Crystal & Symmetry & System & Theory & Remark & Result \\
\hline
rhombohedral ordered SnSe₁.₇₅S₀.₂₅ & R3m, rhombohedral & - & DFT (LDA) & - & G_VRH 17.64 GPa; Hill Young's modulus EH 44.53 GPa; maximum zone-centre phonon frequency ω_max of the modelled cell 281.4 cm^-1; ΔE_mix vs. R-3m SnSe₂ and R-3m SnS₂ 3.282 meV/atom; νH 0.262 \\
trigonal Cs₂KAt₃ & P-3m1, trigonal & - & PET-MAD-S 1.6 (machine-learned potential) & doubtful: it relaxed to a cell whose proportions differ from the given one's by over 8% & heat of formation -1.6 eV/atom \\
orthorhombic dicalcium cuprate & Immm, orthorhombic & - & hybrid DFT (HSE06) & - & D(E) averaged from about 0.2 eV below to about 0.2 eV above EF 0.086 states/eV per atom \\
tetragonal BaAgCuAs₂ & I-4m2, tetragonal & on the lattice of BaMgCuAs2 & hybrid DFT (HSE06) & doubtful: it relaxed to a cell whose proportions differ from the given one's by over 8% & D(E) averaged from about 0.2 eV below to about 0.2 eV above EF 0.398 states/eV per atom \\
tetragonal Cu₄Sn & I4/m, tetragonal & +0.8% biaxial strain in the (001) plane & optB88-vdW & - & calculated band gap 0.0 eV \\
trigonal Ge₅C & P3m1, trigonal & - & GFN1-xTB (tight binding) & - & min. optical phonon freq. at Γ (imag. as negative) 46.26 cm^-1 \\
trigonal potassium hexachloroplumbate & P-3m1, trigonal & - & hybrid DFT (HSE06) & - & min. optical phonon freq. at Γ (imag. as negative) -48.89 cm^-1 \\
cubic Ca₆Sn₂O & Fm-3m, cubic & - & hybrid DFT (HSE06) & - & calculated band gap 0.7 eV \\
trigonal Y₃PdZn₂ & P-3m1, trigonal & - & WC & - & D(E) averaged from about 0.2 eV below to about 0.2 eV above EF 0.585 states/eV per atom \\
monoclinic In₃GaAsSb₃ & Pm, monoclinic & - & SOGGA & - & heat of formation 0.0 eV/atom \\
Heusler TiFe₂Sn & Fm-3m, cubic & +5.4% shear strain between [001] and [110] & HISS & - & calculated band gap 1.8 eV \\
monoclinic PtAu₃ & C2/m, monoclinic & - & DFT (LDA) & - & D(E) averaged from about 0.4 eV below to about 0.4 eV above EF 0.392 states/eV per atom \\